ordered Ge1.5Si1.5N4 [Imm2], -1.5% (001) biaxial strain; LDA; CBM effective mass 0.36 m_0
ZnIn2Se4 [Aem2]; PBEsol; unit-cell edge length a 8.023 Å; b lattice parameter 8.031 Å; length of lattice vector c 11.46 Å; theoretical density 5.496 g/cm^3; mean NN distance 2.516 Å; vs experimental value: ZnIn2Se4 (defect chalcopyrite, I-4): density 5.44 g/cm³
TiWSn4 [Fdd2]; PBE; electronic density of states near the Fermi level (within about 0.4 eV) 0.573 states/eV per atom
AlB2-type LuB2, -0.5% (0001) biaxial strain; r2SCAN; lattice strain perpendicular to the (0001) planes 0.189 %
CaMnSSe [Cm]; AM05 (remark: doubtful: it includes the strain energy of another functional's geometry); formation enthalpy -1.1 eV per atom
PbCdSSe [Pmm2]; PET-MAD-S 1.6 (machine-learned potential); formation enthalpy -0.6 eV per atom
SnSi2Ge3 [Cc], +1.5% (001) biaxial strain; r2SCAN; maximum distance from Sn to its first-shell neighbors 2.658 Å; lattice strain perpendicular to the (001) planes -0.542 %
ordered In0.5Ga0.5Se [P3m1], +3% axial strain along [11-20] at fixed cross-section; rev-vdW-DF2; E_strained − E_unstrained 4.954 meV/atom; longitudinal stress in uniaxial tension (+) or compression (−) 1.959 GPa